DFT results

According to DFT-r2SCAN, orthorhombic indium orthovanadate(121) surface (Pban) (remark: perhaps lowered by a distortion) has a surface energy of 0.57 J/m².

At the DFT-r2SCAN level, ZnRh2O5 (Imm2) shows a magnetic moment of 0.25 μB per atom.

At the DFT-r2SCAN level, trigonal Al$_{3}$C$_{2}$ (P-3) shows a density of 2.88 g/cm³, an energy above competing phases of 30 meV/atom, a cohesive energy of 5.38 eV/atom and a states at Fermi level of 0.07 per eV per atom.

According to r²SCAN+U+rVV10, trigonal Bi$_{2}$Fe$_{2}$O$_{5}$ (P-3) has a formation energy of -1.37 eV per atom.

According to DFT-r2SCAN, K24Al2Si2Sb6P6Te (P-3) has a formation energy of -0.61 eV per atom.

At the r²SCAN+rVV10 level, the (100) surface of SrTe (P4/nmm) shows a surface energy of 0.46 J/m².

According to r²SCAN+U, tetragonal Fe$_{2}$O(O$_{2}$)$_{2}$ (I422) has a weak magnetisation μ0M of 6.2 mT.

At the DFT-r2SCAN level, Y2FeRuC2 (Pmmm) shows a bulk modulus of 131 GPa.

According to DFT-r2SCAN, orthorhombic Cr$_{2}$Si (Immm) has a density of 6.09 g/cm³, a cohesive energy of 3.98 eV/atom and a states at Fermi level of 0.518 per eV per atom.

At the r²SCAN+rVV10 level, BiRuO5 (P-1) shows a volume of 13.5 Å³ per atom.

According to r²SCAN+U, tetragonal MnTi$_{2}$O$_{6}$ (I4$_{1}$md) has a lead of the best altermagnetic order over the best other of -2.5 meV per magnetic atom.

At the r²SCAN+U level, monoclinic AlV$_{2}$O$_{5}$ (C2/c) shows a density of 3.78 g/cm³ and an energy above competing phases of 95 meV/atom.

According to DFT-HSE06, tetragonal RbNiO$_{2}$ (I-42d) has a computed least direct gap of 3.27 eV.

According to r²SCAN+rVV10, ZnGa2As2 (R-3m) has a formation energy of -0.17 eV per atom.

According to DFT-r2SCAN, the (210) surface of Ta5Re2Os8Al5 (I4/m) has a surface energy of 3.06 J/m².

According to a fit to the RPA's screening (on r²SCAN's bands), antifluorite dipotassium monoxide (Fm-3m) has an inverse range of the screening of 1.28 Å⁻¹.